Computed values

Compound  Case  Method  Remark  Activation barrier from the adsorbed reactant [eV]
reaction Rh(hfac)(CO)* → Rh(hfac)* + CO* on Rh(211)  hfac: hexafluoroacetylacetonate  rev-vdW-DF2  this method missed its lab check  0.13
bond scission of adsorbed SiHOH that gives SiOH* and H* on molybdenum (110)  -  rev-vdW-DF2  this method missed its lab check  0.03